## CoTi2S4 in No. 12
vdW-DF3-opt1 results
density of states within about 0.2 eV of the Fermi level: 0.575 states/eV per atom

## Ba2AgO6I in No. 148
DD-RSH-CAM results
calculated widest gap near the Fermi level: 3.256 eV
calculated gap between filled and empty levels: 3.256 eV

## V4Pt5Pd in No. 123
SCAN results
remark: doubtful: it includes the strain energy of another functional's geometry
formation energy: -0.71 eV/atom

## (100)-oriented Sc4CNO2 surface in No. 139, 6.7 Å film
PBEsol results
surface energy: 1.27 J/m2

## Ga2AlInTe2S2 in Cm
rev-vdW-DF2 results
volume: 27.4 Å³/atom

## YB in No. 166
r2SCAN results
lattice constant a: 3.347 Å
lattice constant c: 21.32 Å

## Cd4ZnS5 in No. 82
r2SCAN results
lattice constant a: 9.136 Å
lattice constant c: 5.794 Å

## Zr3VIn2C2 in P3m1, (11-20) surface, 8.1 Å film
r2SCAN results
density of states within about 0.2 eV of the Fermi level: 0.612 states/eV per atom